Calculated properties

When a (101) film of TaAs2 (about 10 Å thick, with Si for the outermost As) is calculated with GGA-PBEsol, the work function is 4.87 eV.